{"compound": "isolated W adatom on Cu(111) with 25% Cr in the top layer", "method": "PBEsol", "remark": "functionals disagree on its spin; the added element's arrangement is assumed", "ΔE for adatom–surface atom exchange [eV]": -1.176}
{"compound": "single Pd atom adsorbed on Au(100)", "method": "r2SCAN+rVV10", "ΔE for adatom–surface atom exchange [eV]": -0.276}